First-principles data

the gas-phase ion-pair formation e⁻ + C5F10O → i-C3F7⁻ + CF3CO⁺ + e⁻, parent molecule: perfluoro(3-methyl-2-butanone) | B2GP-PLYP-D3(BJ)//ωB97X-D3(BJ) (remark: not checked against measurements) | thermochemical threshold Eth(0 K): 9.29 eV
reaction AlCpCl2* → AlCpCl* + Cl* on Al-terminated θ-CuAl2(001) | optB88-vdW//rev-vdW-DF2 (remark: the same calculation in rev-vdW-DF2 missed its lab check; the saddle has no imaginary mode on a rigid slab) | Ea from the adsorbed reactant: 0.46 eV | apparent activation energy relative to the gas-phase reactant: -1.43 eV
hydroxylated α-cristobalite SiO₂(101) (single silanols, 4.9 OH/nm²), band of the rock of CH3 bonded to C (the lower in wavenumber of 2 such; 2 modes per cell) at the reacting site after the step O-H* + Hf(MeCp)2Me(OMe) → O-Hf(MeCp)2(OMe)* + CH4, 1.6 nm² cell | GGA-PBEsol (remark: not checked against measurements; the product may have lower forms; rough, from few k-points) | per-cell infrared absorption intensity summed over x and y in the surface plane: 1.8 km/mol
NMe3 adsorbed on Mo(110), with half a layer of O in threefold hollows (2×1), coverage 0.89 per nm², intact | r2SCAN+rVV10 | minimum N-Mo distance between adsorbate N and surface Mo: 2.64 angstrom | largest-magnitude change in C-N bond length on adsorption (signed): 0.026 angstrom